Simulation summary

compound	symmetry	case	theory	remark	³¹P isotropic hyperfine interaction a_iso [MHz]	³¹P anisotropic hyperfine coupling constant b (A∥ = a + 2b) [MHz]
zinc-blende GaP	F-43m	Ru on Ga's site, charge -1, spin 1, about C3v symmetry, nucleus: P with 1 Ru at 2.30 Å and 3 Ga at 2.33 to 2.37 Å, 2.3 Å from the atom with the most spin, mean of 3 alike	DD-PBE0 on HSE06 geometries	the ground state is unsure; the isotropic part lacks core polarization	50.9	11.5